r2SCAN predicts that ScAsO$_{3}$ (C2/c, no. 15) has a shortest As–O distance of 1.79 Å and a shortest Sc–O distance of 2.07 Å. r2SCAN predicts that GdTc$_{2}$P$_{2}$ (I4/mmm, no. 139) has a shortest Tc–P distance of 2.35 Å and a shortest Gd–Tc distance of 3.17 Å. r2SCAN predicts that La$_{2}$Ag$_{2}$In$_{3}$ (C2/m, no. 12) has a shortest Ag–In distance of 2.87 Å, a shortest In–In distance of 2.89 Å and a shortest La–Ag distance of 3.30 Å. r2SCAN predicts that CaYbZn4 (Imm2) has a shortest Zn–Zn distance of 2.58 Å, a shortest Yb–Zn distance of 3.06 Å and a shortest Ca–Zn distance of 3.07 Å. r2SCAN gives Y$_{4}$Pd$_{3}$Ga$_{16}$ (P4/mmm, no. 123) a shortest Pd–Ga distance of 2.54 Å, a shortest Ga–Ga distance of 2.58 Å and a shortest Y–Ga distance of 3.00 Å. r2SCAN predicts that Y$_{2}$Ni$_{3}$Si (P6$_{3}$/mmc, no. 194) has a shortest Ni–Si distance of 2.47 Å and a shortest Y–Ni distance of 2.88 Å. r2SCAN gives Ca$_{2}$MnN$_{3}$ (P$\bar{1}$, no. 2) a shortest Mn–N distance of 1.70 Å and a shortest Ca–N distance of 2.39 Å. r2SCAN predicts that Ag$_{2}$ZrTi$_{2}$S$_{6}$ (P$\bar{3}$1m, no. 162) has a shortest Ti–S distance of 2.50 Å, a shortest Zr–S distance of 2.55 Å and a shortest Ag–S distance of 2.72 Å. r2SCAN+rVV10 gives Ra$_{2}$OCl$_{2}$ (Ibam, no. 72) a shortest Ra–O distance of 2.56 Å and a shortest Ra–Cl distance of 3.28 Å. r2SCAN gives trigonal ErTb2N3 (P-3m1, #164) a shortest Er–N distance of 2.43 Å and a shortest Tb–N distance of 2.45 Å. r2SCAN gives Sr$_{7}$Al$_{4}$Ge$_{9}$ (Fmm2, no. 42) a shortest Al–Ge distance of 2.41 Å and a shortest Sr–Ge distance of 3.07 Å. r2SCAN gives Sr$_{5}$Ru$_{4}$O$_{15}$ (P$\bar{3}$c1, no. 165) a shortest Ru–O distance of 1.83 Å and a shortest Sr–O distance of 2.55 Å. r2SCAN gives MnVS$_{3}$ (P2$_{1}$/m, no. 11) a shortest V–S distance of 2.28 Å and a shortest Mn–S distance of 2.34 Å. r2SCAN predicts that BaNbF6 (C2/m) has a shortest Nb–F distance of 1.97 Å and a shortest Ba–F distance of 2.77 Å. r2SCAN gives CaIn$_{2}$TiO$_{6}$ (R3, no. 146) a shortest Ti–O distance of 1.94 Å, a shortest In–O distance of 2.09 Å and a shortest Ca–O distance of 2.24 Å. r2SCAN gives Ta$_{2}$Nb$_{2}$C$_{3}$ (C2/m, no. 12) a shortest Ta–C distance of 2.15 Å and a shortest Nb–C distance of 2.16 Å.